DFT results

LiNbO3 (R3c) (LiNbO3-type phase, compressed in the [0001] direction under uniaxial stress conditions) was studied in r²SCAN (remark: past the first instability in r2SCAN), where its shortest Nb-O distance (among the unstrained crystal's neighbours, at the highest stress) equals 1.92 Å, its longest Nb-O distance (among the unstrained crystal's neighbours, at the highest stress) equals 2.19 Å, its shortest Li-O distance (among the unstrained crystal's neighbours, at the highest stress) equals 1.92 Å and its longest Li-O distance (among the unstrained crystal's neighbours, at the highest stress) equals 1.95 Å.
Within HSE06-D3(BJ)//r²SCAN+rVV10, the reaction C2H2(g) → C2H2* (addition to dangling bonds; one C atom bonds to the bare site) at a bare C atom on 4H-SiC(000-1) that is otherwise covered with H (H adsorbed on a neighbouring C atom, 0.98 nm² slab cell) (remark: r2SCAN+rVV10 missed its lab check on barriers) is found to have an activation barrier (from the adsorbed state) of 0.21 eV, a transition-state energy (relative to the separated reactants) of -0.07 eV and a reverse barrier of 1.43 eV.
dissociative electron capture by gaseous SiH2(C2H4) to give SiH(C2H4) + H⁻ was studied in ωB97M-V//ωB97X-D3(BJ) (remark: not checked against measurements), where its thermochemical threshold energy at 0 K equals 3.17 eV.
Within HSE, a Si dangling bond (backed by three Si, a centre of the Pb family) near the interface of SiO2 on Si(110), model 2 (1.2 Å deep in Si, measured from interface 1) (remark: one site in one model; this method failed its lab check) is found to have a transition level above valence band of amorphous SiO2 (0/-1) of 4.62 eV and a transition level below conduction band of amorphous SiO2 (0/-1) of 2.85 eV.